DFT results

crystal & case & functional & remark & result \\
\hline
α-cristobalite SiO2(101) with 4.9 single silanols per nm² & C atom (in a molecule with no bond to the surface; bonded to O and 2 C) of intact adsorbed acetone, coverage 0.61 per nm² & PBEsol ΔSCF on r2SCAN+rVV10 geometries & not checked against measurements; less sure, as electrons probably drifted into a level that the hole pulls down & core-level C 1s binding-energy shift (relative to C bonded to O and 2 C in gaseous acetone) 0.33 eV \\
beta-Ga₂O₃ (010) (clean surface) & C atom (in C2H3O2; bonded to 2 O and C) of reacted acetic acid (split into C2H3O2 (on Ga) and H (on O)), adsorbate coverage of 0.73 per nm² & r2SCAN ΔSCF on r2SCAN+rVV10 geometries & not checked against measurements; the surface is metastable, as it has a lower form; other products may be lower; less sure, as electrons probably drifted into a level that the hole pulls down & C 1s BE shift (reference: C attached to C and 2 O in AcOH vapor) -0.16 eV; core-hole screening contribution to the C 1s binding energy shift with respect to C bound to 2 O and another C in gaseous AcOH -1.97 eV \\
amorphous HfO2 with 6.7 OH per nm² & C atom (in CO2; bonded to 2 O, and to O of the surface) of reacted CO2 (turned into CHO3 (with OH from the slab, on Hf)), coverage 0.84 per nm² & PBEsol ΔSCF on r2SCAN+rVV10 geometries & not checked against measurements; one small patch, and a learned potential made the glass; other products may be lower; less sure, as electrons probably drifted into a level that the hole pulls down & XPS chemical shift of C 1s vs. C bonded to 2 O in CO₂(g) -3.45 eV \\
baddeleyite (zirconium oxide) & C_O-Va_O complex, charge -2, on the O site with 4 Zr at 2.15 to 2.27 Å, atom: C with 4 Zr at 2.11 to 2.18 Å and 2 O at 2.64 to 2.73 Å, part of the defect & HSE06 ΔSCF on r2SCAN geometries & such values missed their lab check & C 1s core-level shift with respect to the carbon interstitial in the +4 charge state -12.41 eV \\
Si(100)-(2×1) with the dangling bond of every dimer atom saturated by one H & C atom (in CH3; bonded to 3 H, and to Si of the surface; one of 2 alike) of reacted InMe3 (split into CH3In (on Si) and 2 × CH3 (on Si)), adsorbate coverage of 0.85 per nm² & PBEsol ΔSCF on r2SCAN+rVV10 geometries & not checked against measurements; other products may be lower & shift in carbon 1s binding energy from that of carbon bonded to 3 H and In in trimethylindium vapour -0.56 eV \\
pristine molybdenum (110) substrate & C atom (in C5H15N2Si; bonded to 3 H and N; C-N 1.45 Å; one of 2 alike) of reacted SiMe2(NMe2)2 (split into C5H15N2Si (on Mo) and CH3 (on Mo)), adsorbate coverage of 0.89 per nm² & PBEsol ΔSCF on r2SCAN+rVV10 geometries & not checked against measurements; other products may be lower & C 1s core-level shift (CLS) referenced to C with 3 H and one N as neighbors in the free SiMe2(NMe2)2 molecule, with the adsorbate-free substrate's work function added -0.90 eV \\
(2×2)-O/Ru(0001) (0.25 ML, hcp hollow) & C atom (in C2H6NSi; bonded to 3 H and N; one of 2 alike) of reacted SiH3(NMe2) (split into C2H7NSi (on Ru) and 2 × H (on Ru)), adsorbate coverage of 0.99 per nm² & PBEsol ΔSCF on r2SCAN+rVV10 geometries & not checked against measurements; other products may be lower; the hole is probably overscreened in this small cell & core-level C 1s binding-energy shift (relative to C bonded to 3 H and N in gaseous SiH3(NMe2), after adding the adsorbate-free surface's work function) -0.35 eV \\
clean (100)-oriented TiN surface & C atom (bonded to 2 H and 2 C; one of 2 alike) of intact adsorbed 3-hexyne, adsorbate coverage of 0.86 per nm² & PBEsol ΔSCF on r2SCAN+rVV10 geometries & not checked against measurements; a bond of the surface opens; the hole is probably overscreened in this small cell & core-level C 1s binding-energy shift (relative to C bonded to 2 H and 2 C in gaseous hexyne, after adding the adsorbate-free surface's work function) -2.79 eV \\